Computed values

With HSE06 hybrid DFT, we obtain for Pt4Ni in I4/m a density of states within about 0.4 eV of the Fermi energy of 0.634 states/eV per atom, a spin polarization P close to the Fermi level of -35.10 % and a largest single-site spin moment (m_max) of 1.047 μB.
Calculations on Ti6Nb3NiPd2 in Cmmm with optB88-vdW yield a density of states within about 0.4 eV of the Fermi energy of 1.071 states/eV per atom.
Calculations on Nb2IrAl3 in P63/mmc with r2SCAN+rVV10 yield a density of states within about 0.4 eV of the Fermi energy of 0.511 states/eV per atom.
Calculations on DyYTi4Co4 in Cmmm with DFT (PBEsol) yield a density of states within about 0.4 eV of the Fermi energy of 1.312 states/eV per atom, a spin polarization P close to the Fermi level of -35.57 %, a largest single-site spin moment (m_max) of 4.783 μB and a ΔE_mix vs. I4/mmm YTi2Co2 and I4/mmm DyTi2Co2 of 0.061 meV atom⁻¹.